GaAl2Sb3 (I-4m2) was studied in GGA-PBEsol, where its elastic constant C44 equals 37.36 GPa. rhombohedral CaPbPt3O8 (R3m, rhombohedral) was studied in r²SCAN, where its theoretical lowest direct bandgap equals 0.938 eV. Within GGA-PBEsol, tetragonal TiRuO4 (P-42_1m, tetragonal) (+1% isotropic strain within the (100) plane) is found to have a cell volume per atom of 10.4 Å^3/atom. Within HSE06@PBE, cubic Sr2GaTaO6 (Fm-3m, cubic) (+2% isotropic strain within the (110) plane) is found to have a theoretical lowest direct bandgap of 5.662 eV. Within r²SCAN, monoclinic WMoO6 (Pc, monoclinic) (+1.2% [001]/[010] shear strain) is found to have a theoretical lowest direct bandgap of 2.123 eV. Co4SiGe3 (Cm) was studied in GGA-PBEsol, where its cell volume per atom equals 12.5 Å^3/atom. In2AuSb3 (Cc) was studied in PET-OMat-S (machine-learned potential), where its cell volume per atom equals 34.3 Å^3/atom. trigonal GeSi3C3Sn (P3m1, trigonal) (under an applied pressure of 9 GPa) was studied in TPSS, where its cell volume per atom equals 13.4 Å^3/atom.